Calculated properties

RbTiO(PO4) in Pna21, Al on Ti's site, site 4a at 0.25 0.76 0.82 by r2SCAN with HSE06 band edges => E_ZPL (electron capture, initial charge 0) 3.45 eV, relaxation energy for electron capture in charge state 0 1.58 eV, mean phonon energy ħω for electron capture at q = 0 69 meV, Huang–Rhys factor (lower bound) for electron capture in the 0 charge state 22.8, classical electron capture barrier ΔE_b (initial charge 0) 0.55 eV, luminescence peak if a centre of charge 0 captures an electron radiatively 1.87 eV
Ta₂Cu₃Tl₃S₈ in C2, W at the Ta position (W_Ta) by r2SCAN+rVV10 with HSE06 band edges => ZPL for capture of a valence-band hole (initial charge state 0) 1.69 eV, lattice relaxation energy for hole capture by the 0 charge state 0.35 eV, ⟨ħω⟩ (h⁺ capture, initial q = 0) 31 meV, classical NMP hole-capture barrier (initial charge state 0) 1.25 eV, PL peak position for radiative hole capture by the 0 charge state 1.33 eV, photoluminescence linewidth at 300 K for recombination of a valence-band hole with the defect in charge state 0 0.34 eV